First-principles data

1. ScTi2N2 (Immm): DFT (r2SCAN) elastic constant (C44) 117 GPa, elastic constant (C55) 125 GPa, elastic constant (C66) 147 GPa